DFT results

silylated SiO$_{2}$ (α-cristobalite, (101) face) with 2.4 –OSi(CH₃)₃ and 2.4 residual OH per nm², C atom (in a molecule with no bond to the surface; bonded to H, O and C) of intact adsorbed butanal, at a coverage of 0.61/nm² by HSE06 ΔSCF on r2SCAN+rVV10 geometries (remark: not checked against measurements; one of several forms of this termination; at best metastable, as a reacted form is lower; less sure, as electrons probably drifted into a level that the hole pulls down) => core-level C 1s binding-energy shift (relative to C bonded to H, O and C in gaseous butanal) -0.82 eV